First-principles data

1. NH2 adsorbed on Ru(10-11): rev-vdW-DF2 shortest N-Ru distance (adsorbate N, surface Ru) 2.08 Å, d_N–H of the adsorbed species 1.02 Å
2. Si (Fd-3m), Sb on Si's site at the extrinsic stacking fault on (111), charge +1, relative to its site in the bulk: HSE06 on r²SCAN geometries (VASP) (remark: not checked against measurements) segregation energy in a cubic-stacked layer 1.2 Å from the fault centre 0.000 eV, E_site at d = 2.0 Å from the fault center (hexagonal layer) -0.045 eV
3. gas-phase reaction Ca(OtBu)2 → Ca(OH)(OtBu) + Me2C=CH2: PBE0-D3(BJ) (remark: not checked against measurements) enthalpy of activation at 298 K (one step) 256.2 kJ mol⁻¹, one-step activation entropy at 298 K and 1 bar 0 J/(mol K)
4. amorphous HfO2 with 6.7 OH per 100 Å² of surface, reaction O-H* + SiH3Me → O-SiH2Me* + H2 (SiH3Me = methylsilane), 1.19 nm² cell: optB88-vdW//r²SCAN+rVV10 (remark: not checked against measurements; one patch of a glass that a learned potential made; other bonds change too) adsorbed-product state energy with respect to the isolated reactants -0.85 eV, reaction energy including product desorption, relative to the separated reactants -0.76 eV, ΔE_des (gaseous product) 0.09 eV
5. the aqueous cleavage of the B-O bond of [B(OH)2F-OSiH3]⁻ (a cluster model of borosilicate glass) by OH⁻, 3 further explicit waters, etchant at 1 mol/L, dissociative path: r²SCAN-D4/SMD//B3LYP-D4 (remark: this method missed its lab check; the change with temperature is unreliable; continuum solvation is poor at so high a charge) log10(k_Eyring/s⁻¹) per bond at 80 °C with 1 mol/L etchant 1.8
6. Al-terminated RuAl(100) surface with one Al atom at 2.8 Å depth replaced by W: rev-vdW-DF2 z(W) − z(top atoms of clean surface) -2.88 Å, distance of W from the ideal lattice position 0.07 Å, W–Ru nearest-neighbour distance 2.55 Å, W–Al nearest-neighbour distance 2.92 Å, Bader charge of the tungsten atom 0.78 e, greatest distance moved by a host atom 0.06 Å
7. amorphous InGaZnO4 with 6.9×10¹⁴ OH/cm², reaction O-H* + O-Zr(NEtMe)3* → (O)2Zr(NEtMe)2* + HNEtMe (later ligand exchange; following O-H* + Zr(NEtMe)4 → O-Zr(NEtMe)3* + HNEtMe; the grafted Zr is bonded to one O and one OH of the surface), 1.16 nm² cell: HSE06-D3(BJ)//r²SCAN+rVV10 (remark: not checked against measurements; one patch of a glass that a learned potential made) reaction energy to separated products at the most favourable site found 0.37 eV
8. SiO2 (amorphous, OH surface density 4.1/nm²), etch step (*O)2Si(OH)2 + H3PO4(g) → (*O)Si(OH)2(OPO(OH)2) + *OH (H3PO4 breaking the Si-O back bond; once the site has reacted with 1 H2O), at the Si that starts bonded to O at 1.61, O at 1.63, O at 1.63 and O at 1.63 Å, whose 1.63 Å bond breaks, 1.45 nm² cell: transition-state theory on RPBE//r²SCAN+rVV10 (remark: r2SCAN+rVV10 missed its lab check on barriers; a higher saddle may lie on the way; one patch of a glass that a learned potential made; one site of one small amorphous model; the surface is metastable, as it has a lower form) log10 of the elementary-step rate per free surface site in s⁻¹ from the gas at p = 1 Torr and T = 250 °C -12.0, log10 of the elementary-step rate per free surface site in s⁻¹ from the gas at p = 1 Torr and T = 600 °C -7.6, log10 of the rate constant in s⁻¹ for passage from the adsorbed state through the TS at 25 °C -12.0, log10 of the rate constant in s⁻¹ for passage from the adsorbed state through the TS at 250 °C -1.5, log10 of the rate constant in s⁻¹ for passage from the adsorbed state through the TS at 600 °C 4.0
9. reaction of aqueous OH⁻ with the arsenic-doped oxide model cluster Si(OH)3-OAs(OH)2 that breaks the Si–O bond, 3 further explicit waters, etchant at 1 mol/L, associative path: B3LYP-D4/C-PCM (remark: this method missed its lab check) increase in Gibbs energy at 25 °C across the pair of points setting the barrier in ωB97M-V 61.9 kJ mol⁻¹
10. orthorhombic nickel monosilicide (Pnma), MnP-type structure, axes b < a < c, in compression along [100], other stresses relaxed: r2SCAN meta-GGA lateral strain normal to both the load axis and [010] at 12% axial compression 1.8 %, lateral strain normal to both the load axis and [010] at 12.5% axial compression 2.8 %, lateral strain normal to both the load axis and [010] at 12.8% axial compression 4.0 %, lateral strain normal to both the load axis and [010] at 13% axial compression 7.5 %, lateral strain normal to both the load axis and [010] at 14% axial compression 9.2 %
11. HfO2 on InGaZnO4 (both amorphous), O atom (bonded to 1 Ga at 1.89 Å, 1 Zn at 1.90 Å and 2 In at 2.24 to 2.38 Å; 6.4 Å into the amorphous InGaZnO4 from the interface) in a stack: PBEsol ΔSCF on HSE06 geometries (remark: atoms' shifts narrowly missed their lab check; one small model of the interface) O 1s chemical shift from the average binding energy in the bulk-like region of the amorphous InGaZnO4 0.46 eV, O 1s XPS shift (initial-state part, referenced to the average peak position inside the amorphous InGaZnO4 film) 0.50 eV, O 1s final-state shift vs. the mean BE inside the a-InGaZnO4 layer -0.04 eV
12. interstitial F in amorphous In-Ga-Zn oxide (In:Ga:Zn = 2:3:1), at a site where it rests at charge -1 as a fluoride ion, with F bonded to Ga at 1.98 Å, In at 2.19 Å, Fermi level at the conduction band minimum, against ½F2: HISS (remark: a learned potential made the glass; not checked against measurements; one site in one model) E^f (q = -1) -3.89 eV
13. amorphous mixed oxide of indium, gallium and zinc in the atomic proportions 4:1:1, O atom (bonded to 2 In and 2 Ga; 3.85 Å from the defect) at an O vacancy (charge +2; the missing O was bonded to 4 In; nearest metals In at 2.3 Å, In at 2.3 Å, In at 2.5 Å, In at 2.6 Å and Ga at 3.7 Å): r2SCAN meta-GGA (remark: not checked against measurements; a learned potential made the glass; without the cell's charged background, about 0.2 eV higher per unit of positive charge; with the core hole its sign may differ) O 1s binding energy shift without final-state effects, relative to the O average in the defect-free film 0.46 eV, initial-state ΔBE(O 1s) vs. the same atom without the defect 0.31 eV
14. hydroxylated α-Al2O3(0001), with 15.3 bridging OH per nm², ordered monolayer of the aminosilane C16H21NSi (O-H* + R-SiMe2(NMe2) → O-SiMe2R* + HNMe2, R = biphenyl-4-yl): rev-vdW-DF2 (remark: not checked against measurements; a small difference, which magnifies errors; at one density or more, includes a rearrangement of the surface) reaction energy ΔEr per molecule inserted into the monolayer (from 2.56 to 3.41 molecules/nm², negative if downhill) 2.7 eV
15. cassiterite (tin dioxide), Ni on the Sn site, neutral, 1e20 defects/cm³: HSE06 (partly with r²SCAN force constants) + T-matrix and Boltzmann transport (remark: the same calculation in r2SCAN missed its lab check) average inverse relaxation time for phonon-defect scattering at 1.5 THz 0.56 ns⁻¹, average inverse relaxation time for phonon-defect scattering at 2 THz 1.8 ns⁻¹, average inverse relaxation time for phonon-defect scattering at 3 THz 18 ns⁻¹, average inverse relaxation time for phonon-defect scattering at 4 THz 52 ns⁻¹, average inverse relaxation time for phonon-defect scattering at 6 THz 82 ns⁻¹, average inverse relaxation time for phonon-defect scattering at 8 THz 78 ns⁻¹
16. single gas-phase pair of neutral Ti and Rb atoms, lowest electronic state found, classical scattering by the repulsive part of the potential, by centre-of-mass energy: scalar-relativistic r²SCAN (remark: not checked against measurements) σMT(E = 100 eV) 4.22 Å², σMT(E = 300 eV) 2.51 Å², σMT(E = 1000 eV) 1.27 Å², σMT(E = 3000 eV) 0.616 Å²
17. an extra Sn atom in amorphous AlN, charge 0, mean over cells' lowest sites: r2SCAN meta-GGA (remark: not checked against measurements; a learned potential made the glass; the glass settled further in some cells) formation energy with μ_Sn = E(bulk Sn) 2.62 eV, E_sol vs. isolated Sn atom -0.51 eV
18. InP (F-43m) with Si on 3.7% of the P sites (7.3×10²⁰ cm⁻³), periodic array of neutral dopants, at the undoped r2SCAN+rVV10 lattice, no spin-orbit coupling: HSE06 on r²SCAN geometries (remark: this method missed its lab check) optical band gap widening 0.229 eV, m*h,opt 0.503 mₑ, bare free-carrier plasmon energy 1.41 eV
19. CuAu-I ordered InGaAs2 (P-4m2), vacancy of As next to interstitial H, In and Ga in alternate (001) planes (the real alloy is mostly random), charge +2, atom: In with 1 H at 2.02 Å and 3 As at 2.61 to 2.66 Å, 2.0 Å from the defect: PBEsol ΔSCF on r²SCAN geometries (remark: such values missed their lab check, which had only other elements; one k-point can split like atoms by about 0.3 eV) In 3d core-level binding energy shift from the defect-free crystal 0.58 eV
20. gallium nitride, antisite Ga on the N sublattice, charge +3, spin 1/2, about Cs symmetry, nucleus: Ga with 3 N at 1.89 Å, 3.38 Å from the atom with the most spin: HSE06 hybrid DFT (remark: this charge is never the stable one; the isotropic part lacks core polarization) gallium-69 contact hyperfine constant 28.4 MHz, dipolar hyperfine coupling T(⁶⁹Ga) (A∥ = A_iso + 2T) 6.02 MHz
21. amorphous mixed oxide of indium, gallium and zinc in the atomic proportions 1:1:4, Zn atom (neighbours O at 2.00, 2.02 and 2.03 Å; H at 1.64 Å; nearest metal Zn at 3.08 Å; 1.64 Å from the defect) at interstitial H (charge -1; as H on metal; nearest metals Zn at 1.6 Å, Zn at 1.8 Å, In at 2.9 Å, Zn at 3.0 Å and In at 3.3 Å): LAK ΔSCF on r²SCAN geometries (remark: not checked against measurements; a learned potential made the glass; usually not the lowest form at this charge; without the cell's charged background, about 0.2 eV higher per unit of positive charge) zinc 2p core-level binding energy minus its mean value in the film without defects 0.32 eV
22. one Ar atom on free-standing monolayer h-BN with a six-atom hole (one ring) whose 6 rim atoms each carry one H: rev-vdW-DF2 on r²SCAN+rVV10 geometries (remark: r2SCAN+rVV10 missed its lab check on the few such cases measured) physisorption energy E_phys (negative if exothermic) -0.096 eV
23. S substituting for Cu at the coincidence interface of Al-terminated θ-CuAl2(001) with TiN(001), one solute atom per 0.72 nm², matched at 1:4 surface cells, rotated by 0°, TiN strained by 0.3% and 0.3%: DFT (PBEsol) (remark: the same calculation in r2SCAN missed its lab check; an idealized interface, with no sites tried inside the TiN) ΔW_sep per solute atom (Rice-Wang), solute on the CuAl2 fracture surface, negative for embrittlement -1.60 eV
24. one Na atom on free-standing pristine monolayer InSe, where it lands, in a periodic sheet of 64 atoms: HSE06+rVV10 on r²SCAN+rVV10 geometries (remark: the spin state depends on the k-mesh) HOMO energy relative to the vacuum level on the atom's side -3.68 eV, E_LUMO vs. vacuum level on the side with the atom -3.54 eV